First-principles data

r²SCAN+rVV10 gives PdIn in P6/mmm a current spin polarization P (majority minus minority) of 0.0 %, a square root of the Fermi-surface average of v_F² of 7.81 10⁵ m/s, a lowest intraband plasma frequency over all polarization directions of 3.49 eV, a resistivity–mean free path product of 13.8 10⁻¹⁶ Ω m², a resistivity × electron MFP, best axis of 6.8 10⁻¹⁶ Ω m² and a ρ0λ along the worst transport axis of 28.0 10⁻¹⁶ Ω m².